{"compound": "CdMnCl4", "space_group": "C2/m", "system": "sheet, 2 layers", "method": "rev-vdW-DF2", "mean distance to the nearest neighbour [Å]": 2.559, "height between the outermost atoms [Å]": 8.740, "mean spacing of the layers [Å]": 5.857}